Calculated properties

With HSE06+D3, we obtain for the neodymium samarium oxide NdSmO3 in #148 a highest vibration at Γ, without the longitudinal shift, in HSE06 of 580 cm⁻¹, a share of the strongest infrared line in the strength of all, in HSE06 of 44 %, a strength of the strongest infrared line in HSE06 of 1975 km/mol per formula unit, a strength per volume of all the infrared lines in HSE06 of 57.15 km/mol per Å³ and a frequency of the strongest infrared line in HSE06 of 279 cm⁻¹. Calculations on ordered Ga0.5Al0.5S in #160 with r²SCAN+rVV10 yield a net magnetic moment of 0.0 μB per atom. With DFT (r2SCAN), we obtain for the barium tungsten oxide Ba2WO5 in #62 a volume of 15 Å³ per atom. With r²SCAN+rVV10, we obtain for Li3TlF6 in Pna21 an energy above competing phases of 30 meV/atom.